Cp abstraction from adsorbed AlH2Cp, giving adsorbed AlH2 and adsorbed Cp, on Al/Ru-terminated RuAl(110) by RPBE//rev-vdW-DF2 (remark: only an estimate, as no saddle converged; further bonds break past the saddle) => energy of the transition state relative to the gas-phase reactant -1.95 eV
adsorbed Al(CH3)2Cl → adsorbed Al(CH3)2 + adsorbed Cl on Al/Ni-terminated NiAl(110) bearing 1.2 iPr-amd ligands per nm², 1.64 nm² cell, iPr-amd: N,N'-diisopropylacetamidinate by RPBE//rev-vdW-DF2 => energy of the transition state relative to the gas-phase reactant 1.48 eV
the reaction Ir(EtCp)(cod)* → Ir(cod)* + (EtCp)* on Ir(111) precovered with 5.6 CO per nm², 1.61 nm² cell, cod: 1,5-cyclooctadiene by RPBE//rev-vdW-DF2 (remark: the barrier may be too high, as the path starts above the reactants' lowest state; any barrier to entering the layer is left out; DFT didn't follow the whole path) => energy of the transition state relative to the gas-phase reactant 2.61 eV
Al(CH3)3* → Al(CH3)2* + CH3* on Cl-precovered (6.6 nm⁻²) Al/Co-terminated CoAl(110), in-plane cell area 0.91 nm² by optB88-vdW//rev-vdW-DF2 (remark: the same calculation in rev-vdW-DF2 missed its lab check on clean surfaces' barriers; the saddle has no imaginary mode on a rigid slab; the layer rearranges into a higher form than its reference, and a lower one may exist; any barrier to entering the layer is left out; DFT didn't follow the whole path) => energy of the transition state relative to the gas-phase reactant -0.18 eV
CH3CH2I* → CH3CHI* + H* on acac-precovered Mo(110) (2.3 acac/nm²), 1.75 nm² cell, acac: acetylacetonate by rev-vdW-DF2 (remark: this method missed its lab check on clean surfaces' barriers; the layer has a lower arrangement that the search missed; any barrier to entering the layer is left out) => energy of the transition state relative to the gas-phase reactant 0.02 eV
reaction CoCp2* → Co(cyclo[CCHCHCHCH])(Cp)* + H* on Co/Si-terminated CoSi(100) precovered with 1.9 (Cp) per nm², in-plane cell area 1.56 nm² by rev-vdW-DF2 (remark: this method missed its lab check on clean surfaces' barriers; any barrier to entering the layer is left out) => energy of the transition state relative to the gas-phase reactant -1.19 eV
reaction Ru(cod)(CO)3* → Ru(cod)(CO)2* + CO* on Ru(0001) precovered with 7.5 O per nm², 1.59 nm² cell, cod: 1,5-cyclooctadiene by RPBE//rev-vdW-DF2 (remark: the barrier may be far too high, as the path may not begin at the reactant's lowest pose) => energy of the transition state relative to the gas-phase reactant 0.24 eV
CH3CH(CH2)CH3 ligand loss, Al(CH3CH(CH2)CH3)2(C5H5)(ads) → Al(CH3CH(CH2)CH3)(C5H5)(ads) + CH3CH(CH2)CH3(ads), on the Al-terminated Ni2Al3(10-11) surface by RPBE//rev-vdW-DF2 => energy of the transition state relative to the gas-phase reactant 0.30 eV
surface reaction AlH(CH3)2_ad → Al(CH3)2_ad + H_ad on Al-terminated Al3Ti(110) in the presence of 15.0 coadsorbed F per nm², in-plane cell area 1.4 nm² by r2SCAN+rVV10//rev-vdW-DF2 (remark: the same calculation in rev-vdW-DF2 missed its lab check on clean surfaces' barriers; the layer has a lower arrangement that the search missed; the saddle has no imaginary mode on a rigid slab; the surface itself rearranges; may include a further rebuilding of the surface; any barrier to entering the layer is left out) => energy of the transition state relative to the gas-phase reactant -0.83 eV
reaction Rh(acac)(cod)* → Rh(cod)* + acac* on Rh(211) precovered with 7.9 O per nm², 1.78 nm² cell, acac: acetylacetonate, cod: 1,5-cyclooctadiene by optB88-vdW//rev-vdW-DF2 (remark: the same calculation in rev-vdW-DF2 missed its lab check on clean surfaces' barriers; any barrier to entering the layer is left out; only an estimate, as no saddle converged) => energy of the transition state relative to the gas-phase reactant -1.51 eV
the reaction SiH3Cl* → SiH3* + Cl* on Si-terminated CoSi2(111) precovered with 2.7 Me-amd per nm², 1.49 nm² cell, Me-amd: N,N'-dimethylacetamidinate by r2SCAN+rVV10//rev-vdW-DF2 (remark: the same calculation in rev-vdW-DF2 missed its lab check on clean surfaces' barriers; the layer has a lower arrangement that the search missed; any barrier to entering the layer is left out; the saddle is mainly another motion than the bond's breaking) => energy of the transition state relative to the gas-phase reactant 0.22 eV
the reaction SiCl4* → SiCl3* + Cl* on Si-terminated tetragonal MoSi2(112) precovered with 14.5 F per nm², 1.24 nm² cell by optB88-vdW//rev-vdW-DF2 (remark: the same calculation in rev-vdW-DF2 missed its lab check on clean surfaces' barriers; the layer has a lower arrangement that the search missed; the saddle has no imaginary mode on a rigid slab; the surface itself rearranges; may include a further rebuilding of the surface; the saddle is mainly another motion than the bond's breaking) => energy of the transition state relative to the gas-phase reactant 2.48 eV, energy of the transition state less that on the clean surface, both relative to the gas 2.12 eV
reaction TiBr4* → TiBr3* + Br* on Al-terminated γ-TiAl(110) precovered with 8.8 CH3 per nm², in-plane cell area 1.37 nm² by r2SCAN+rVV10//rev-vdW-DF2 (remark: the same calculation in rev-vdW-DF2 missed its lab check on clean surfaces' barriers; the surface itself rearranges; counts from the reactant's rearranged layer; the top may be too high, as its layer is in a higher form than the reactant's; the search may have missed a lower arrangement of the layer; may include a further rebuilding of the surface; the layer is metastable; only an estimate, as no saddle converged; the slab's lower magnetic state isn't used) => energy of the transition state relative to the gas-phase reactant 0.18 eV
reaction Ni(CH2CHCH2)(Cp)* → Ni(CH2CHCH2)* + (Cp)* on Ni/Si-terminated NiSi(111) precovered with 4.3 I per nm², in-plane cell area 1.16 nm² by optB88-vdW//rev-vdW-DF2 (remark: the same calculation in rev-vdW-DF2 missed its lab check on clean surfaces' barriers; the layer rearranges into a higher form than its reference, and a lower one may exist; any barrier to entering the layer is left out; DFT didn't follow the whole path) => energy of the transition state relative to the gas-phase reactant -0.38 eV
elementary step Al(CH3)2Cl* → Al(CH3)Cl* + CH3* on the Al/Ir termination of IrAl(110) in the presence of 15.6 preadsorbed Ir atoms/nm², in-plane cell area 1.02 nm² by rev-vdW-DF2 (remark: this method missed its lab check on clean surfaces' barriers; further bonds break past the saddle) => energy of the transition state relative to the gas-phase reactant -2.27 eV
surface reaction SiH3N(CH3)2* → SiH2N(CH3)2* + H* on the (110) face of CsCl-type RuSi with mixed Ru–Si termination and 4.1 preadsorbed N(CH3)2 per nm², in-plane cell area 0.97 nm² by rev-vdW-DF2 (remark: this method missed its lab check on clean surfaces' barriers; the surface itself rearranges; the layer rearranges into a higher form than its reference, and a lower one may exist; an earlier saddle may be higher) => energy of the transition state relative to the gas-phase reactant -0.81 eV, energy of the transition state less that on the clean surface, both relative to the gas 1.17 eV
the reaction SiH4* → SiH3* + H* on Si-terminated TaSi2(10-12) precovered with 9.2 Cl per nm², 1.53 nm² cell by RPBE//rev-vdW-DF2 (remark: the layer has a lower arrangement that the search missed; the surface itself rearranges; the layer rearranges into a higher form than its reference, and a lower one may exist; may include a further rebuilding of the surface; the layer is metastable; the top lies below the separated reactants or products) => energy of the transition state relative to the gas-phase reactant 1.75 eV